According to BEEF-vdW on rev-vdW-DF2 geometries, an ordered monolayer of the thiol C6H5F9S (R-SH → RS* + ½ H2, R = 1H,1H,2H,2H-perfluorohexyl) on clean molybdenum (110) surface (Γ = 2.38 molecules nm⁻², 1/cell) (remark: not checked against measurements) has an average reaction energy per adsorbate (uncoated surface and gas as reference, negative = favourable) of -2.62 eV and a bare-substrate work function of 4.79 eV.